{"compound": "(10-10) wurtzite cadmium selenide surface", "system": "film thickness 7.4 Å", "method": "DFT-PBEsol", "surface energy [J/m^2]": 0.30}